Computed values

r2SCAN on HSE06 geometries run on h-BN in P63/mmc, no. 194, Be_B–C_N pair, at the measured lattice, charge 0, spin 1, about C2v symmetry, nucleus: N with 3 B at 1.44 to 1.46 Å, 2.4 Å from the atom with the most spin, mean of 2 alike (remark: the ground state is unsure; in a test radical the isotropic part was over 25% off the all-electron value) finished: isotropic ¹⁴N hfcc = 8.18 MHz, ¹⁴N anisotropic hyperfine constant b (A∥ = a + 2b) = -1.31 MHz
DD-PBE0 on HSE06 geometries run on w-AlN, C_N–Mg_Al pair, charge +1, spin 1/2, about C1 symmetry, nucleus: N with 4 Al at 1.85 to 1.90 Å, 3.09 Å from the atom with the most spin (remark: this charge is never the stable one) finished: isotropic ¹⁴N hfcc = 7.18 MHz, ¹⁴N anisotropic hyperfine constant b (A∥ = a + 2b) = 2.25 MHz, ¹⁴N quadrupole coupling constant e²qQ/h = -0.33 MHz, Voronoi atomic spin population ρ = 0.041 electrons
r2SCAN on HSE06 geometries run on wurtzite GaN, Sc_Ga–V_Ga pair, charge -2, spin 1/2, about C1 symmetry, nucleus: N with 4 Ga at 1.95 to 1.96 Å, 2.97 Å from the atom with the most spin, the higher in isotropic coupling's size of 2 such (remark: in a test radical the isotropic part was over 25% off the all-electron value) finished: isotropic ¹⁴N hfcc = 5.29 MHz, ¹⁴N anisotropic hyperfine constant b (A∥ = a + 2b) = 2.19 MHz